DFT results

[PBE] SnGeSb4Se8, 2D sheet (remark: doubtful): work function = 4.91 eV
[r²SCAN] CoPtGeSi(010) surface in Pmc21, No. 26, d_slab = 12.1 Å: work function = 4.65 eV
[PBE] Li2ZnSi3 in P3m1, (11-20) surface, 6.1 Å film: work function = 4.38 eV
[PW91] hcp elemental silver(0001) surface, d_slab = 4.8 Å: work function = 4.54 eV; vs expt.: Ag (Fm-3m): work function 4.7 eV (mean of literature values)